First-principles data

Task: estimate the rev-vdW-DF2 result for Pt in place of one Al atom 2.4 Å below the Al(111) surface.
Answer: z(Pt) − z(top atoms of clean surface) -2.43 angstrom, Pt displacement from the ideal lattice site 0.05 angstrom, d_min(Pt–Al) 2.76 angstrom, atoms-in-molecules (AIM) charge of platinum -2.60 e and largest atomic displacement in the host lattice 0.08 angstrom

Task: estimate the rev-vdW-DF2 result for Pt in place of one Si atom in the top plane of the Si-terminated MnP-type RhSi(011) surface (axes b < a < c).
Answer: z(Pt) − z(top atoms of clean surface) 0.47 angstrom, Pt displacement from the ideal lattice site 0.54 angstrom, d_min(Pt–Si) 2.44 angstrom, d_min(Pt–Rh) 2.59 angstrom, atoms-in-molecules (AIM) charge of platinum -0.47 e and largest atomic displacement in the host lattice 0.20 angstrom

Q: What does rev-vdW-DF2 give for substitutional Pt at a lattice site 2.3 Å below the stepped Mo(321) surface?
A: The z(Pt) − z(top atoms of clean surface) is -2.43 angstrom, the Pt displacement from the ideal lattice site is 0.12 angstrom, the d_min(Pt–Mo) is 2.71 angstrom, the atoms-in-molecules (AIM) charge of platinum is -1.10 e and the largest atomic displacement in the host lattice is 0.15 angstrom.

Q: What does rev-vdW-DF2 give for substitutional Pt at a lattice site 2.3 Å below the stepped Ru(10-15) surface?
A: The z(Pt) − z(top atoms of clean surface) is -2.31 angstrom, the Pt displacement from the ideal lattice site is 0.03 angstrom, the d_min(Pt–Ru) is 2.61 angstrom, the atoms-in-molecules (AIM) charge of platinum is -0.43 e and the largest atomic displacement in the host lattice is 0.06 angstrom.

Q: What does rev-vdW-DF2 give for the Si-terminated C54 TiSi2(111) slab with Pt substituted at one Si site 4.4 Å below the surface (axes a < b < c) (remark: the clean surface is partly reconstructed)?
A: The z(Pt) − z(top atoms of clean surface) is -4.09 angstrom, the Pt displacement from the ideal lattice site is 0.35 angstrom, the d_min(Pt–Si) is 2.42 angstrom, the d_min(Pt–Ti) is 2.61 angstrom, the atoms-in-molecules (AIM) charge of platinum is -1.47 e and the largest atomic displacement in the host lattice is 0.26 angstrom.

Q: What does rev-vdW-DF2 give for a single Pt_Al defect 1.1 Å beneath the Al-terminated Al3Ta(110) surface?
A: The z(Pt) − z(top atoms of clean surface) is -0.98 angstrom, the Pt displacement from the ideal lattice site is 0.07 angstrom, the d_min(Pt–Al) is 2.61 angstrom, the d_min(Pt–Ta) is 2.84 angstrom, the atoms-in-molecules (AIM) charge of platinum is -2.31 e and the largest atomic displacement in the host lattice is 0.11 angstrom.

Q: What does rev-vdW-DF2 give for a single platinum atom substituted into the tungsten lattice 1.5 Å beneath the (100) face?
A: The z(Pt) − z(top atoms of clean surface) is -1.00 angstrom, the Pt displacement from the ideal lattice site is 0.47 angstrom, the d_min(Pt–W) is 2.80 angstrom, the atoms-in-molecules (AIM) charge of platinum is -1.05 e and the largest atomic displacement in the host lattice is 0.61 angstrom.

Task: estimate the rev-vdW-DF2 result for a single platinum atom substituted into the rhodium lattice 3.7 Å beneath the (100) face.
Answer: z(Pt) − z(top atoms of clean surface) -3.72 angstrom, Pt displacement from the ideal lattice site 0.01 angstrom, d_min(Pt–Rh) 2.71 angstrom, atoms-in-molecules (AIM) charge of platinum -0.27 e and largest atomic displacement in the host lattice 0.03 angstrom

Task: estimate the rev-vdW-DF2 result for a single Pt_Si defect 1.5 Å beneath the Si-terminated IrSi(011) surface (axes b < a < c).
Answer: z(Pt) − z(top atoms of clean surface) -1.57 angstrom, Pt displacement from the ideal lattice site 0.34 angstrom, d_min(Pt–Si) 2.46 angstrom, d_min(Pt–Ir) 2.60 angstrom, atoms-in-molecules (AIM) charge of platinum -0.40 e and largest atomic displacement in the host lattice 0.53 angstrom